DFT results

Al on Sn's site next to Sb on Sn's site in rutile SnO2 [P42/mnm] (charge +1, spin 1/2, about C1 symmetry, nucleus: Sb with 6 O at 1.99 to 2.02 Å, part of the defect, 4.14 Å from the atom with the most spin) was studied in PBEsol on HSE06 geometries (remark: the isotropic part lacks core polarization; in a test radical the isotropic part was over 25% off the all-electron value), where its isotropic ¹²¹Sb hyperfine coupling constant equals -11.7 MHz and its anisotropic ¹²¹Sb hyperfine constant b (A∥ = a + 2b) equals 0.22 MHz.